{"formula": "Os3RuP8", "sg": "C2/m, no. 12", "xc": "PET-OMat-S (machine-learned potential)", "bulk elastic modulus [GPa]": 201}
{"formula": "Sn4GeCSi10", "sg": "Pm, no. 6", "xc": "SCAN", "density of states within about 0.4 eV of the Fermi energy [states/eV per atom]": 0.057}
{"formula": "Ti3SSe5", "case": "sheet", "xc": "DFT (PBE)", "E_form [eV/atom]": -1.0}
{"formula": "Pa3Sb4", "sg": "I-43d, no. 220", "xc": "DFT (r2SCAN)", "density of states within about 0.4 eV of the Fermi energy [states/eV per atom]": 2.264}